First-principles data

## trigonal Hg₅STe₅Zn (P3m1, #156), fixed Cd₅ZnSTe₅ cell
DFT (r2SCAN) results
mean distance to the closest neighbouring atom: 2.720 angstrom
mean distance d_avg of the 4 nearest atoms from the Hg site: 2.778 angstrom

## hexagonal vanadium(II) selenide (P6₃/mmc, #194), +2.4% strain along [11̄00], no Poisson relaxation
DFT (r2SCAN) results
remark: not the ground state
mean distance to the closest neighbouring atom: 2.696 angstrom
minimum first-shell distance around Se: 2.696 angstrom
longest Se bond length in the first coordination shell: 2.715 angstrom